Simulation summary

formula; space group; case; experiment; method; result
CuB2O4; I-42d; double counting: following, bands: r2scan, kelvin: 600; -; r²SCAN+DMFT at 600 K; minimum of the magnetic-ion character at the VBM and at the CBM (DMFT, 0 if gapless or if the gap is set by a wide band) 41 %
Sc₂ZrTaN₅; C2/m; -; -; DFT (r2SCAN); theoretical electronic band gap 0.44 eV
PtGeF₆; Fm3̄m; (111) face; -; DFT (r2SCAN); ionization potential 8.03 eV
IrTaO₅; P4/nmm; -; -; r²SCAN+rVV10; theoretical electronic band gap 0.00 eV
MgTe; Pm3̄n; -; MgTe (zincblende, F-43m): band gap 3.4 eV (direct, low temperature); r²SCAN+rVV10; theoretical electronic band gap 2.69 eV
La₅RuPb₃; P6₃/mcm; -; -; DFT (r2SCAN); "crystal density 8.08 g/cc; E_coh per atom 4.50 eV/atom; DOS at the Fermi level 0.712 per eV per atom"
Sc₂B; Pmmm; -; -; DFT (r2SCAN); V/N 17.5 Å^3/atom
Ba2NiAlN3; Cmcm; -; -; DFT (r2SCAN); "crystal density 5.20 g/cc; formation energy ΔE_cp relative to the most competing phases 138 meV per atom; E_coh per atom 4.59 eV/atom"
CoZn; P4/nmm; -; -; DFT (r2SCAN); V/N 12.2 Å^3/atom
Si(BF₄)₂F₂; I4̄m2; -; -; G0W0 with the Bethe-Salpeter equation (from r²SCAN); "theoretical optical band gap (G0W0-BSE) 11.77 eV; lowest direct excitonic transition energy from G₀W₀ and the Bethe–Salpeter equation 11.77 eV; theoretical excitonic binding energy entering the optical bandgap 2.83 eV"
FeScAl₂N₄; Pc; -; -; DFT (r2SCAN); theoretical electronic band gap 1.81 eV
Bi₈IrO₁₅; Cm; -; -; DFT (r2SCAN); ΔH_f -1.17 eV/atom
CsBO₂; I4/mcm; -; -; DFT (r2SCAN); magnetic moment per atom 0.00 Bohr magnetons per atom
WRe₃C₂; P3̄m1; -; -; DFT (r2SCAN); V/N 11.7 Å^3/atom
Sc₂Te₂Se; C2/c; -; -; r²SCAN+rVV10; "crystal density 5.03 g/cc; formation energy ΔE_cp relative to the most competing phases 21 meV per atom; E_coh per atom 4.83 eV/atom"
WRe₂Os₂C; P6̄m2; -; -; DFT (r2SCAN); V/N 13.1 Å^3/atom
ZnSiO₃; R3̄; -; ZnSiO3 (phase not stated): formation enthalpy -1260 kJ/mol (298 K); DFT (r2SCAN); ΔH_f -2.38 eV/atom
Be₇Si₂O₁₁; C222; -; -; hybrid DFT (HSE06); theoretical direct band gap 8.36 eV
Ni₂Rh₂O₅; P1; -; -; r²SCAN+U; theoretical electronic band gap 0.93 eV
BeAl₂Sn₂N₄; R3̄m; -; -; r²SCAN+rVV10; "crystal density 4.60 g/cc; formation energy ΔE_cp relative to the most competing phases 279 meV per atom; E_coh per atom 4.87 eV/atom"
La3MoO6; P21/m; -; -; DFT (r2SCAN); ΔH_f -3.22 eV/atom
ZrV₂O₅; C2/c; -; -; r²SCAN+U; magnetic moment per atom 0.00 Bohr magnetons per atom
LiNi2B2; P4/mbm; -; -; DFT-PBEsol; "crystal density 5.91 g/cc; formation energy ΔE_cp relative to the most competing phases 83 meV per atom; DOS at the Fermi level 0.41 per eV per atom"
Ta₅Ge; P3̄; -; -; DFT (r2SCAN); V/N 17.5 Å^3/atom
SmAgUO₅; P2₁/c; -; -; DFT (r2SCAN); ΔH_f -2.90 eV/atom
MgRu2Se5; Pmn21; -; -; r²SCAN+rVV10; V/N 18.7 Å^3/atom
Li₂YbMgS₃; Pnma; -; -; DFT (r2SCAN); V/N 19.6 Å^3/atom
MgCd₂Ge₃P₆; I4̄2d; -; -; hybrid DFT (HSE06); "theoretical direct band gap 2.01 eV; crystal density 4.05 g/cc; formation energy ΔE_cp relative to the most competing phases 0 meV per atom"
GeWTe₃; P1̄; -; -; r²SCAN+rVV10; "crystal density 7.68 g/cc; formation energy ΔE_cp relative to the most competing phases 10 meV per atom; E_coh per atom 4.08 eV/atom; DOS at the Fermi level 0.07 per eV per atom"
YGe₃N₅; P2₁; -; -; DFT (r2SCAN); V/N 12.6 Å^3/atom
Bi₂Ge₃Te₆; R3m; -; Bi2Ge3Te6 (R-3m): band gap 0.24 eV (0 K); hybrid DFT (HSE06); theoretical electronic band gap 0.00 eV
Be₉BO₉N; Pmm2; -; -; DFT (r2SCAN); ΔH_f -2.75 eV/atom